Calculations on Ti4Pd (I4/mmm) with r2SCAN yield a formation energy per atom of -0.23 eV atom⁻¹.
Calculations on Fm-3m BaTe(100) on Pbam Pb3O4(100) with r²SCAN+rVV10 with HSE06 band edges yield a valence band lineup (BaTe measured from Pb3O4) of 1.25 eV and a conduction band lineup (BaTe measured from Pb3O4) of 1.55 eV.
With r²SCAN+rVV10 with HSE06 band edges, we obtain for rhombohedral PtCoO2(0001) deposited on orthorhombic Ca3VN3(010), fit 2 (remark: this method failed a lab check: a barrier's change between two metals on one substrate) a Schottky barrier Φn of 1.50 eV and a Schottky barrier Φp of 0.405 eV.
Calculations on the junction between Al0.3125Ga0.6875As and AlAs0.9375P0.0625 grown on GaAs(001) with HSE06 + spin-orbit coupling yield a conduction band lineup (AlAs0.9375P0.0625 measured from Al0.3125Ga0.6875As) of -0.165 eV, a valence band lineup (Al0.3125Ga0.6875As measured from AlAs0.9375P0.0625) of 0.434 eV, a calculated band gap Eg of Al0.3125Ga0.6875As of 1.72 eV and a calculated band gap Eg of AlAs0.9375P0.0625 of 1.99 eV.
Calculations on Co3Fe on amorphous ZrO2 with r2SCAN (remark: a learned potential made the glass; this method failed a lab check: effective work function on HfO₂) yield a Φm,eff of 4.29 eV.
With HSE06 with r²SCAN's spin-orbit shift, we obtain for In2Se3-tet/MgPSe3 bilayer a calculated band gap Eg of MgPSe3 of 3.04 eV and a calculated band gap Eg of In2Se3-tet of 1.50 eV.
With r²SCAN+rVV10, we obtain for Ru(0001) deposited on MgF2(110) (rutile structure) (remark: this method failed a lab check: a work of adhesion's change between two substrates) a work of separation of 0.750 J/m², a work of adhesion Wad (at most 2γ_metal) of 0.754 J/m² and a Young contact angle θY of 140 deg.
Calculations on cubic CaO(100) with a trigonal ZrTe2(0001) overlayer with r²SCAN+rVV10 yield a shortest interatomic distance across the interface of 3.35 Å and a dipole-induced potential shift at the interface of 0.659 eV.